Computed values

YTa3O9 (Pnma) / r2SCAN meta-GGA / energy separation between the two highest valence bands 0.05 eV
M'-YTaO4 (P2/c) / r2SCAN meta-GGA / energy separation between the two highest valence bands 0.09 eV